Computed values

bare (101) surface of anatase TiO₂, ordered monolayer of the phosphonic acid C4H11O3P (R-PO(OH)2 → RPO3H* + H*, R = butyl, H* on a surface anion), surface density 5.17 molecules per nm², 2 in each cell | optB88-vdW on rev-vdW-DF2 geometries (remark: not checked against measurements; protons moved, so the layer isn't quite the equation's product) | reaction energy per molecule (from the uncoated surface and the gas, negative if favourable) -2.42 eV
W(110) (clean surface), ordered monolayer of the alcohol C8H18O (R-OH → RO* + ½ H2, R = octyl), surface density 4.72 molecules per nm², 1 in each cell | rev-vdW-DF2 (remark: not checked against measurements) | reaction energy per molecule (from the uncoated surface and the gas, negative if favourable) -2.13 eV | reaction energy per area (from the uncoated surface and the gas, negative if favourable) -10.0 eV/nm² | work function of the uncoated surface 5.09 eV
bare Cu(100), ordered monolayer of the thiol C18H38S (R-SH → RS* + ½ H2, R = octadecyl), 4.51 molecules per nm², 2 per cell | optB88-vdW on rev-vdW-DF2 geometries (remark: not checked against measurements; without the metal adatoms that real thiolates bind) | reaction energy per molecule (from the uncoated surface and the gas, negative if favourable) -3.46 eV
silanol-terminated alpha-quartz SiO₂(0001) (9.7 OH nm⁻², all geminal), ordered monolayer of the aminosilane C16H21NSi (O-H* + R-SiMe2(NMe2) → O-SiMe2R* + HNMe2, R = biphenyl-4-yl), surface density 2.44 molecules per nm², 2 in each cell | rev-vdW-DF2 (remark: not checked against measurements; includes a rearrangement of the surface) | reaction energy per molecule (from the uncoated surface and the gas, negative if favourable) -0.95 eV | reaction energy per area (from the uncoated surface and the gas, negative if favourable) -2.3 eV/nm²